{"formula": "zinc-blende BP", "sg": "F4̄3m", "case": "Ba substitutional on B (BaB)", "xc": "DFT-HSE06", "closest barium–phosphorus distance, charge state +1 [Å]": 2.50, "Δr(Ba) from the lattice site, q = +1 [Å]": 0.78, "closest barium–phosphorus distance, charge state 0 [Å]": 2.53, "Δr(Ba) from the lattice site, q = 0 [Å]": 0.79, "closest barium–phosphorus distance, charge state -1 [Å]": 2.59, "Δr(Ba) from the lattice site, q = -1 [Å]": 0.78}